DFT results

LaZn13 (Fm-3c)
functional: r2SCAN meta-GGA
compression modulus: 94 GPa

ordered InSb0.5P0.5 (I-42d)
functional: r2SCAN+rVV10
compression modulus: 57 GPa

Ni3WO6 (R3)
functional: r2SCAN+U
compression modulus: 182 GPa

LaCu2O4 (C2/m)
functional: r2SCAN meta-GGA
compression modulus: 87 GPa